Computed values

| crystal | symmetry | functional | mixing energy relative to Ca5In and Ca5Li in the C2/m structure [meV per atom] |
|---|---|---|---|
| Ca10LiIn | P-1 | DFT-HSE06 | -1.777 |